## Hf6AlN in R-3, No. 148, (11-20) surface, film 4.1 angstroms in thickness
DFT (r2SCAN) results
work function φ: 3.6 eV

## SrY4In5 in P4/mmm, No. 123, (110) surface, film 10.6 angstroms in thickness
r2SCAN+SOC results
work function φ: 3.5 eV

## SrAg2GaSi in I4mm, No. 107, (100) surface, film 4.4 angstroms in thickness
vdW-DF2 results
work function φ: 3.4 eV

## CaBi in P4/mmm, No. 123, (110) surface, film 13.1 angstroms in thickness
DFT (LDA) results
work function φ: 3.8 eV

## HfTiCu in P4/nmm, No. 129, (100) surface, film 7.6 angstroms in thickness
hybrid DFT (HSE06) results
work function φ: 3.4 eV

## SrCaNiZn in R3m, No. 160, (11-20) surface, film 4.2 angstroms in thickness
DFT (r2SCAN) results
work function φ: 2.7 eV

## MgLaNi2Ga2 in P-3m1, No. 164, (11-20) surface, film 4.2 angstroms in thickness
DFT (r2SCAN) results
work function φ: 3.7 eV

## Y4SiAs2Se in I-4m2, No. 119, (100) surface, film 11.5 angstroms in thickness
SOGGA results
work function φ: 3.9 eV

## ScPt2In in P4/mmm, No. 123, (110) surface, film 12.1 angstroms in thickness
DFT (PBEsol) results
work function φ: 4.3 eV

## SrLaIr2Ga2 in P-3m1, (11-20) surface, 8.6 Å film
DFT (LDA) results
work function φ: 3.3 eV

## Sc3Ag2Ga4 in C2/m, No. 12, (001) surface, film 14.5 angstroms in thickness
DFT (PBEsol) results
work function φ: 4.1 eV

## Pt2SnBi in P-6m2, No. 187, (11-20) surface, film 10.6 angstroms in thickness
r2SCAN+SOC results
work function φ: 4.5 eV

## In3Te in P4/mmm, (110) surface, 5.6 Å film
r2SCAN+SOC results
work function φ: 4.1 eV

## ZrPo in P63/mmc, No. 194, (10-10) surface, film 16.3 angstroms in thickness
hybrid DFT (HSE06) results
work function φ: 3.6 eV

## Sc2HfCu, film with its surfaces parallel to the (110) planes, ca. 9 Å thick, in the ordered crystal's own setting, outermost Cu sites occupied by Au
DFT (LDA) results
work function φ: 3.1 eV

## Sc2FePt in P4/mmm, No. 123, (110) surface, film 9.0 angstroms in thickness
DFT (PBEsol) results
work function φ: 3.6 eV

## Sr2YCu3O6, film with its surfaces parallel to the (101) planes, ca. 11 Å thick, in the ordered crystal's own setting, outermost Cu sites occupied by Au
DFT (r2SCAN) results
remark: doubtful
work function φ: 4.7 eV

## La2PTe in R3m, (11-20) surface, 8.5 Å film
DFT (PBEsol) results
work function φ: 2.8 eV

## Ti2Zn5Si in Pbam, No. 55, (100) surface, film 10.9 angstroms in thickness
hybrid DFT (HSE06) results
work function φ: 3.4 eV

## CaIr2SiGe in P4/nmm, No. 129, (100) surface, film 8.3 angstroms in thickness
hybrid DFT (HSE06) results
work function φ: 4.2 eV

## HfFePtAl in F-43m, No. 216, (110) surface, film 6.6 angstroms in thickness
hybrid DFT (HSE06) results
work function φ: 4.5 eV

## Ti5Se4 in I4/m, No. 87, (001) surface, film 6.9 angstroms in thickness
BEEF-vdW results
work function φ: 4.0 eV

## Pt4S2Se3Te3 in Cm, sheet, 2 layers
N12 results
remark: doubtful
work function φ: 3.9 eV

## CaZn in Pm-3m, No. 221, (110) surface, film 10.2 angstroms in thickness
rev-vdW-DF2 results
work function φ: 3.2 eV